DFT results

gaseous Si(vinyl)Cl3, name: trichloro(vinyl)silane; ωB97M-V//ωB97X-D3(BJ); contribution of chlorine 3p atomic orbitals to the molecular orbital holding the excess electron in the relaxed anion 34 %; contribution of silicon 3p atomic orbitals to the molecular orbital holding the excess electron in the relaxed anion 30 %; contribution of silicon 3s atomic orbitals to the molecular orbital holding the excess electron in the relaxed anion 25 %; proportion of the added electron's orbital lying outside the occupied shells of the free atoms at the optimized anion geometry 5 %; excess-electron orbital RMS radius (optimised anion) 2.1 Å
gaseous GeCl3(NC4H8), name: trichloro(pyrrolidino)germane; ωB97M-V//ωB97X-D3(BJ); contribution of chlorine 3p atomic orbitals to the molecular orbital holding the excess electron in the relaxed anion 45 %; contribution of germanium 4s atomic orbitals to the molecular orbital holding the excess electron in the relaxed anion 28 %; contribution of germanium 4p atomic orbitals to the molecular orbital holding the excess electron in the relaxed anion 18 %; excess-electron orbital RMS radius (optimised anion) 2.2 Å
gaseous SnCl3(NCO), name: trichloro(isocyanato)tin; ωB97M-V//ωB97X-D3(BJ); contribution of chlorine 3p atomic orbitals to the molecular orbital holding the excess electron in the relaxed anion 44 %; contribution of tin 5s atomic orbitals to the molecular orbital holding the excess electron in the relaxed anion 34 %; contribution of tin 5p atomic orbitals to the molecular orbital holding the excess electron in the relaxed anion 14 %; excess-electron orbital RMS radius (optimised anion) 2.3 Å
gaseous Sn(GeH3)Cl3, name: trichloro(germyl)tin; ωB97M-V//ωB97X-D3(BJ); contribution of chlorine 3p atomic orbitals to the molecular orbital holding the excess electron in the relaxed anion 35 %; contribution of tin 5s atomic orbitals to the molecular orbital holding the excess electron in the relaxed anion 26 %; contribution of tin 5p atomic orbitals to the molecular orbital holding the excess electron in the relaxed anion 26 %; contribution of germanium 4p atomic orbitals to the molecular orbital holding the excess electron in the relaxed anion 5 %; excess-electron orbital RMS radius (optimised anion) 2.3 Å
gaseous ClF, name: chlorine monofluoride; ωB97M-V//ωB97X-D3(BJ); contribution of chlorine 3p atomic orbitals to the molecular orbital holding the excess electron in the relaxed anion 89 %; contribution of fluorine 2p atomic orbitals to the molecular orbital holding the excess electron in the relaxed anion 9 %; excess-electron orbital RMS radius (optimised anion) 1.3 Å
gaseous GeCl3, name: trichlorogermyl radical; ωB97M-V//ωB97X-D3(BJ); contribution of chlorine 3p atomic orbitals to the molecular orbital holding the excess electron in the relaxed anion 50 %; contribution of germanium 4s atomic orbitals to the molecular orbital holding the excess electron in the relaxed anion 27 %; contribution of germanium 4p atomic orbitals to the molecular orbital holding the excess electron in the relaxed anion 21 %; excess-electron orbital RMS radius (optimised anion) 2.1 Å
gaseous SnCl3(NMe2), name: trichloro(dimethylamido)tin; ωB97M-V//ωB97X-D3(BJ); contribution of chlorine 3p atomic orbitals to the molecular orbital holding the excess electron in the relaxed anion 42 %; contribution of tin 5s atomic orbitals to the molecular orbital holding the excess electron in the relaxed anion 32 %; contribution of tin 5p atomic orbitals to the molecular orbital holding the excess electron in the relaxed anion 16 %; excess-electron orbital RMS radius (optimised anion) 2.3 Å
gaseous SnCl3(OMe), name: trichloro(methoxo)tin; ωB97M-V//ωB97X-D3(BJ); contribution of chlorine 3p atomic orbitals to the molecular orbital holding the excess electron in the relaxed anion 44 %; contribution of tin 5s atomic orbitals to the molecular orbital holding the excess electron in the relaxed anion 34 %; contribution of tin 5p atomic orbitals to the molecular orbital holding the excess electron in the relaxed anion 13 %; excess-electron orbital RMS radius (optimised anion) 2.3 Å